formula & space group & case & functional & result \\
\hline
C & Fd-3m & Tc on C's site, charge +1, spin 1, about Td symmetry & HSE & spin population summed over all C atoms 0.42 electrons; spin population summed over all Tc atoms 1.58 electrons \\
3C-silicon carbide & No. 216 & $\mathrm{P_{Si}}$-$\mathrm{v_{C}}$ complex, 3C polytype, charge 0, spin 1/2, about Cs symmetry & DD-PBE0 on HSE06 geometries & spin population summed over all C atoms 0.27 electrons; spin population summed over all P atoms 0.01 electrons; spin population summed over all Si atoms 0.71 electrons \\